Computed values

Crystal, Functional, Remark, Enthalpy of reaction at 298 K [eV]
reaction 1/2 [Ta(CH3O)5]2(g) + 8 AlH3(N(CH3)3)(g) → Al3Ta(s) + 5 AlH2(CH3O)(g) + 8 N(CH3)3(g) + 7 H2(g), ωB97M-V with measured sublimation enthalpies and rev-vdW-DF2's formation energy of the solid, this method missed its lab check, 4.20
the reaction MoHCp(CO)3(g) → Mo(s) + 5/2 C2H2(g) + 3 CO(g) + 1/2 H2(g), CCSD(T) with measured sublimation enthalpies, -, 5.90